Task: estimate the Boltzmann equation in PET-MAD, on a structure that the potential relaxed and DFT didn't result for Ti$_2$Os$_3$Sb$_2$ (#160) (temperature: 300).
Answer: share of the lattice thermal conductivity that is tunnelling between modes at 300 K by the Boltzmann equation in a learned potential 1 %, share of the heat-carrying phonons' scattering that is by four-phonon collisions at 300 K by the Boltzmann equation in a learned potential 3 % and free path beyond which half of the heat is carried at 300 K by the Boltzmann equation in a learned potential 48.1 nm